We ran DD-r2SCANH+SOC on La2HFCl4 in #12 and found that its calculated band gap is 7.1 eV.